Simulation summary

SG4 predicts that orthorhombic La2AgAuGa4 [Amm2, #38] has an electronic DOS in a window of about ±0.2 eV centered on the Fermi energy of 0.360 states/eV per atom.